Q: What does r2SCAN meta-GGA give for Au2NiRhO4 [R-3m, #166] (SL with (m, n) = (2, 2))?
A: The volume per atom is 12.1 Å³ per atom.

Task: estimate the PET-OMat-S (machine-learned potential) result for MgZrCo2Ni2 [P-4m2, #115] (SL with (m, n) = (2, 2)).
Answer: volume per atom 13.4 Å³ per atom